Calculated properties

## rhombohedral Mo2W3Ta2(0001) slab [R-3m], 12.9 Å film
r2SCAN results
computed electronic band gap: 0.0 eV